{"compound": "MgTa2O6", "space_group": "P42/mnm", "system": "-1.6% uniaxial strain along [001]", "method": "SevenNet-0 (machine-learned potential)", "energy relative to the unstrained cell [meV/atom]": 2.477, "uniaxial stress, positive in tension [GPa]": -4.240}
{"compound": "trigonal ordered Cd0.5Hg0.5Se", "space_group": "P3m1, No. 156", "system": "-4.5% biaxial strain in the (11-20) plane", "method": "Stillinger-Weber (force field)", "energy relative to the unstrained cell [meV/atom]": 33.81, "mean in-plane stress, positive in tension [GPa]": -4.369}
{"compound": "rhombohedral ordered Hg0.5Zn0.5Se", "space_group": "R3m, No. 160", "system": "-2% biaxial strain in the (0001) plane", "method": "PET-OMat-S (machine-learned potential)", "energy relative to the unstrained cell [meV/atom]": 6.018, "mean in-plane stress, positive in tension [GPa]": -1.793}
{"compound": "P-gold monobromide", "system": "+1.6% biaxial strain in the (001) plane, other dimensions held", "method": "SevenNet-0+D3(BJ) (machine-learned potential)", "energy relative to the unstrained cell [meV/atom]": 2.143, "mean in-plane stress, positive in tension [GPa]": 0.721}
{"compound": "monoclinic GeSi2N4", "space_group": "P2_1/m, No. 11", "system": "-3% biaxial strain in the (001) plane", "method": "PET-OMat-S (machine-learned potential)", "energy relative to the unstrained cell [meV/atom]": 26.52, "mean in-plane stress, positive in tension [GPa]": -13.06}
{"compound": "wurtzite zinc sulphide", "system": "-0.5% uniaxial strain along [0001]", "method": "PBEsol", "energy relative to the unstrained cell [meV/atom]": 0.296, "uniaxial stress, positive in tension [GPa]": -0.650}
{"compound": "monoclinic PdAu4Cu3Sn4", "space_group": "C2/m, No. 12", "system": "-2.4% uniaxial strain along [001]", "method": "SevenNet-0 (machine-learned potential)", "energy relative to the unstrained cell [meV/atom]": 1.554, "uniaxial stress, positive in tension [GPa]": -1.093}
{"compound": "monoclinic YScIn2N4", "space_group": "Cm, No. 8", "system": "+2% biaxial strain in the (100) plane, other dimensions held", "method": "r2SCAN", "energy relative to the unstrained cell [meV/atom]": 13.13, "mean in-plane stress, positive in tension [GPa]": 8.181}
{"compound": "monoclinic AgAuCu3Al5", "space_group": "Cm, No. 8", "system": "-2% biaxial strain in the (100) plane", "method": "PET-OMat-S (machine-learned potential)", "energy relative to the unstrained cell [meV/atom]": 6.893, "mean in-plane stress, positive in tension [GPa]": -3.588}
{"compound": "orthorhombic CuCoPtNi", "space_group": "Pmmm, No. 47", "system": "+1.5% biaxial strain in the (100) plane", "method": "PET-OMat-S (machine-learned potential)", "energy relative to the unstrained cell [meV/atom]": 3.387, "mean in-plane stress, positive in tension [GPa]": 2.824}
{"compound": "tetragonal HfVO4", "space_group": "P-42_1m, No. 113", "system": "+2% biaxial strain in the (001) plane, other dimensions held", "method": "MACE-MPA-0 (machine-learned potential)", "energy relative to the unstrained cell [meV/atom]": 9.356, "mean in-plane stress, positive in tension [GPa]": 5.658}
{"compound": "BiSbSeTe2", "space_group": "Cm", "system": "-2% biaxial strain in the (001) plane", "method": "PBE+D3(BJ)", "energy relative to the unstrained cell [meV/atom]": 4.626, "mean in-plane stress, positive in tension [GPa]": -1.231}
{"compound": "rhombohedral antimony", "space_group": "R-3m, No. 166", "system": "+1% biaxial strain in the (0001) plane", "method": "LDA", "energy relative to the unstrained cell [meV/atom]": 1.733, "mean in-plane stress, positive in tension [GPa]": 1.001}
{"compound": "orthorhombic AuAgHg2", "space_group": "Pmm2, No. 25", "system": "-2.25% biaxial strain in the (001) plane, other dimensions held", "method": "vdW-DF-cx", "remark": "doubtful: it includes the strain energy of another functional's geometry", "energy relative to the unstrained cell [meV/atom]": 24.88}
{"compound": "zirconium(IV) sulfide (ZrS2)", "system": "nanosheet, +4% uniaxial strain along a shortest lattice vector, other dimensions held", "method": "GFN1-xTB (tight binding)", "energy relative to the unstrained cell [meV/atom]": 9.948, "uniaxial stress, positive in tension [N/m]": 1.876}
{"compound": "monoclinic MnVNP", "space_group": "Cc, No. 9", "system": "+1.6% biaxial strain in the (001) plane, other dimensions held", "method": "MACE-MPA-0 (machine-learned potential)", "energy relative to the unstrained cell [meV/atom]": 4.658, "mean in-plane stress, positive in tension [GPa]": 3.990}
{"compound": "rhombohedral ordered Cd0.5Zn0.5Se", "space_group": "R3m, No. 160", "system": "+1.5% biaxial strain in the (0001) plane", "method": "PBEsol", "energy relative to the unstrained cell [meV/atom]": 3.040, "mean in-plane stress, positive in tension [GPa]": 1.420}
{"compound": "rhombohedral ordered Mg0.5Hg0.5S", "space_group": "R3m, No. 160", "system": "-1.6% uniaxial strain along [11-20]", "method": "PBE+D3", "energy relative to the unstrained cell [meV/atom]": 0.808, "uniaxial stress, positive in tension [GPa]": -0.668}
{"compound": "anatase titania", "system": "-3% biaxial strain in the (110) plane", "method": "PET-OMat-S (machine-learned potential)", "energy relative to the unstrained cell [meV/atom]": 14.11, "mean in-plane stress, positive in tension [GPa]": -6.589}
{"compound": "cubic MoSi", "space_group": "P2_13, No. 198", "system": "-1.2% biaxial strain in the (110) plane", "method": "SevenNet-0 (machine-learned potential)", "energy relative to the unstrained cell [meV/atom]": 2.330, "mean in-plane stress, positive in tension [GPa]": -2.082}
{"compound": "WMo3", "space_group": "P2/m", "system": "+4.5% uniaxial strain along [100]", "method": "PET-OMat-S (machine-learned potential)", "energy relative to the unstrained cell [meV/atom]": 23.70, "uniaxial stress, positive in tension [GPa]": 10.15}
{"compound": "trigonal ordered Cd0.125Zn0.875S0.75Te0.25", "space_group": "P3m1, No. 156", "system": "+1.5% biaxial strain in the (11-20) plane, other dimensions held", "method": "PET-OMAD-S (machine-learned potential)", "energy relative to the unstrained cell [meV/atom]": 4.479, "mean in-plane stress, positive in tension [GPa]": 2.106}
{"compound": "cubic Ag2O", "space_group": "Pn-3m", "system": "-1.5% biaxial strain in the (001) plane, other dimensions held", "method": "PBEsol", "energy relative to the unstrained cell [meV/atom]": 4.855, "mean in-plane stress, positive in tension [GPa]": -2.841}
{"compound": "indium monosulfide (InS)", "system": "nanosheet, +3% biaxial strain in its plane", "method": "PBE", "energy relative to the unstrained cell [meV/atom]": 12.40, "mean in-plane stress, positive in tension [N/m]": 1.974}
{"compound": "cadmium(II) iodide (CdI2)", "system": "nanosheet, +3% biaxial strain in its plane", "method": "LDA", "energy relative to the unstrained cell [meV/atom]": 10.20, "mean in-plane stress, positive in tension [N/m]": 1.053}
{"compound": "monoclinic ordered Hf0.25Ti0.75O2", "space_group": "C2/m, No. 12", "system": "-1.5% uniaxial strain along [001]", "method": "PET-OMat-S+D3(BJ) (machine-learned potential)", "energy relative to the unstrained cell [meV/atom]": 1.027, "uniaxial stress, positive in tension [GPa]": -2.029}
{"compound": "α-cesium chloride", "space_group": "Pm-3m, No. 221", "system": "+1% biaxial strain in the (111) plane, other dimensions held", "method": "SevenNet-0 (machine-learned potential)", "energy relative to the unstrained cell [meV/atom]": 0.649, "mean in-plane stress, positive in tension [GPa]": 0.270}
{"compound": "hexagonal Co5Cu", "space_group": "P-6m2, No. 187", "system": "-3% biaxial strain in the (0001) plane", "method": "SevenNet-0 (machine-learned potential)", "energy relative to the unstrained cell [meV/atom]": 24.61, "mean in-plane stress, positive in tension [GPa]": -12.23}
{"compound": "cubic cadmium telluride", "system": "+2% biaxial strain in the (111) plane, other dimensions held", "method": "bond-order (force field)", "energy relative to the unstrained cell [meV/atom]": 7.137, "mean in-plane stress, positive in tension [GPa]": 1.611}
{"compound": "monoclinic GeSiN2O", "space_group": "Cm, No. 8", "system": "+3% biaxial strain in the (001) plane, other dimensions held", "method": "PET-OMat-S (machine-learned potential)", "energy relative to the unstrained cell [meV/atom]": 21.13, "mean in-plane stress, positive in tension [GPa]": 8.690}
{"compound": "trigonal GeSiCSn", "space_group": "P3m1, No. 156", "system": "+0.8% biaxial strain in the (0001) plane", "method": "PBEsol", "remark": "doubtful: it includes the strain energy of another functional's geometry", "energy relative to the unstrained cell [meV/atom]": 6.520}
{"compound": "rhombohedral ordered Mg0.5Zn0.5O", "space_group": "R-3m, No. 166", "system": "-1% uniaxial strain along [0001]", "method": "LDA", "energy relative to the unstrained cell [meV/atom]": 0.868, "uniaxial stress, positive in tension [GPa]": -2.971}